According to r²SCAN, a Zn atom (neighbours O at 1.91, 1.96 and 2.00 Å; H at 1.64 Å; nearest metal Zn at 2.56 Å; 1.64 Å from the defect) at interstitial H (charge -1; as H on metal; nearest metals Zn at 1.6 Å, Zn at 1.8 Å, Ga at 2.8 Å, Ga at 3.0 Å and In at 3.1 Å) in a-InGaZnO4 (cooling rate 3 K/ps) (remark: such values missed their lab check; a learned potential made the glass; usually not the lowest form at this charge) has a ⁶⁷Zn quadrupole coupling constant (C_Q) of -14.0 MHz and an asymmetry parameter of the nuclear quadrupole interaction of 0.73.